Simulation summary

| Compound | Space group | Method | Mass density [g/cc] | Formation energy ΔE$_{cp}$ relative to the most competing phases [meV/atom] | Atomisation energy per atom [eV/atom] | Density of states at the Fermi energy [per eV per atom] |
|---|---|---|---|---|---|---|
| Co2FeSi | Fm-3m | DFT (r2SCAN) | 7.63 | -54 | 5.11 | 0.17 |